[DFT-HSE06] Ni0.5Mg1.5GeO4 in Fd-3m, random alloy: calculated band gap = 4.49 eV
[r2SCAN+rVV10] I-Cu2WS4 in I-42m: E_hull = 39 meV per atom, E_coh = 4.66 eV atom⁻¹, calculated density = 4.96 g/cc, formation energy with SOC = -0.510 eV atom⁻¹
[r2SCAN with HSE06 band edges] Na2UF8 in I4/mmm, Sm on Na's site, in the growth that favours it most (remark: further charges may be stable): formation energy E_f of the defect with charge +2 for a Fermi level at the top of the valence band = -4.19 eV, formation energy E_f of the defect with charge +1 for a Fermi level at the top of the valence band = -1.23 eV, formation energy E_f of the defect with charge 0 for a Fermi level at the top of the valence band = 2.18 eV
[DFT-HSE06] BAs, Ta interstitial migration, zinc-blende, 1+ charge state (remark: this method missed its lab check): barrier to long-range migration in 3D = 3.18 eV
[DFT-r2SCAN] GdRu2Ge2 in I4/mmm, (101) surface, ending in half a plane of Gd over Ru: sphere-integrated magnetic moment of the topmost gadolinium atoms = 7.10 μ_B
[DFT-HSE06] (1 1 -1)-oriented RbSbO2 surface in No. 15, O termination above Sb, from the bulk band edges: electron affinity (EA) = 2.30 eV
[r2SCAN+rVV10] TlScP2S7 in No. 5: formation energy from the elements = -0.79 eV atom⁻¹
[r2SCAN with HSE06 band edges] Ta2FePtSn2 in No. 122, Ta monovacancy, Δμ at the growth limit of lowest defect ΔHf: formation energy E_f of the defect with charge 0 for a Fermi level at the top of the valence band = 3.03 eV, formation energy E_f of the defect with charge -1 for a Fermi level at the top of the valence band = 3.54 eV, formation energy E_f of the defect with charge -2 for a Fermi level at the top of the valence band = 3.79 eV, formation energy E_f of the defect with charge -3 for a Fermi level at the top of the valence band = 4.19 eV
[DFT-r2SCAN] Lu1.25Gd0.75O3 in Ia-3, random alloy: E_mix = 9.0 meV per atom, enthalpic interaction parameter = 0.096 eV per shared site, calculated density = 8.77 g/cc, volume in excess of the Vegard's law prediction = 0.0 %
[r2SCAN with HSE06 band edges] Ca4GeP4 in No. 137, Li atom occupying a Ca lattice site (remark: further charges may be stable): unpaired-spin count for q = 0 = 1, unpaired-spin count for q = -1 = 0.00
[r2SCAN with HSE06 band edges] alpha-NaFeO2-type SrHfN2 in No. 166, C atom occupying a N lattice site (remark: further charges may be stable): zero-phonon line energy E_ZPL for capture of a hole by the defect with charge -1 = 0.70 eV, Franck–Condon shift for hole capture at charge -1 = 0.43 eV, average vibrational quantum for hole capture by a center of charge -1 = 44 meV, lower limit on the Huang–Rhys factor for hole capture by a center of charge -1 = 9.8, classical activation energy for non-radiative capture of a hole by the defect with charge -1 = 0.04 eV
[DFT-HSE06] Tl2HfSe3 in No. 11, As atom occupying a Se lattice site, crystallographic site 2e, x/a = 0.69, y/b = 0.25, z/c = 0.01: (0/-) thermodynamic transition level above the valence band edge = 0.00 eV, (0/-) thermodynamic transition level below the conduction band edge = 1.02 eV
[r2SCAN with HSE06 band edges] half-Heusler ZrNiSn, Sb atom occupying a Sn lattice site (remark: further charges may be stable; Its formation energy is below zero at every Fermi level, so either the crystal takes up this defect in bulk, or a competing phase that would limit it isn't listed): (+/0) thermodynamic transition level above the valence band edge = 0.57 eV, (+/0) thermodynamic transition level below the conduction band edge = 0.01 eV
[DFT-r2SCAN] (0001)-oriented CaLa2C surface in No. 164, Ca termination above La: work function = 3.36 eV
[r2SCAN with HSE06 band edges] FeAs4 in No. 20, N atom occupying an As lattice site, crystallographic site 8c, frac. coords. [0.22, 0.48, 0.7]: emission FWHM at 300 K for electron capture in charge state +1 = 0.23 eV
[DFT-r2SCAN] (01-12)-oriented Y2Co7 surface in No. 166, Y termination above 2 Co and, on the other side, Co termination above 2 Co and Co: averaged surface energy E_surf = 1.81 J m-2, average of the principal surface stresses (mean of both faces, tension positive) = 2.4 N/m
[DFT-HSE06] alpha-quartz SiO2, F–Sn defect pair (F_O–Sn_Si) (remark: the host may rearrange around F_O(0)): E_bind for F_O^0 + Sn_Si^0 -> (F_O–Sn_Si)^0 (positive if bound) = 2.27 eV
[r2SCAN with HSE06 band edges] SrMgF4 in No. 36, S atom occupying a F lattice site, crystallographic site 4a located at 0, 0.08, 0.57 (remark: further charges may be stable): (3+/+) thermodynamic transition level above the valence band edge = 2.55 eV, (3+/+) thermodynamic transition level below the conduction band edge = 6.58 eV, (+/0) thermodynamic transition level above the valence band edge = 3.62 eV, (+/0) thermodynamic transition level below the conduction band edge = 5.51 eV, (0/-) thermodynamic transition level above the valence band edge = 4.50 eV, (0/-) thermodynamic transition level below the conduction band edge = 4.63 eV
[DFT-r2SCAN] (1 0 1)-oriented GdMn4Al8 surface in No. 139, Al termination above Al and Mn2Al2: work function = 4.27 eV
[r2SCAN with HSE06 band edges] Li2GeO3 in No. 36, Cr atom occupying a Li lattice site (remark: further charges may be stable): ZPL energy for electron capture by the +2 charge state = 2.90 eV, structural relaxation energy after a defect of charge +2 captures an electron = 1.28 eV, mean phonon energy Eph for capture of an electron by the +2 charge state = 66 meV, lower-bound estimate of the Huang–Rhys parameter S for electron trapping in charge state +2 = 19.3, classical barrier for electron capture by multiphonon emission at a center of charge +2 = 0.51 eV, peak emission energy Eem for electron capture at charge +2 (if radiative) = 1.62 eV
[DFT-HSE06] Bi2O2.833S0.167 in P21/c, random alloy: calculated energy gap including spin-orbit interaction = 2.90 eV
[DFT-r2SCAN] CaZrxRh1−xO3 (x = 0.25) in No. 62, random solid solution: formation energy from the elements = -2.31 eV atom⁻¹
[r2SCAN+rVV10] (0 0 1)-oriented Ca(H2PO4)2·H2O surface in No. 2, H termination above H and O: calculated surface gap = 6.20 eV
[r2SCAN with HSE06 band edges] Al2Ge2O7 in No. 15 (remark: only lower bounds): p-type doping limit above the VBM = 1.84 eV